## Al$_8$SSe$_5$Te$_2$ (space group No. 156)
HSE06@PBE results
computed band gap: 1.27 eV

## Cr$_2$KNaSe$_4$ (space group No. 12), FM ordering
PBEsol results
volume: 21.4 Å³ per atom

## Hf$_2$N$_3$Nb (space group No. 164), same cell size and shape as Hf$_2$ZrN$_3$
PW91 results
density of states within about 0.2 eV of the Fermi level: 0.336 states/eV per atom

## ordered Ga$_{0.125}$Al$_{0.875}$ (space group No. 123)
PBE results
volume: 16.6 Å³ per atom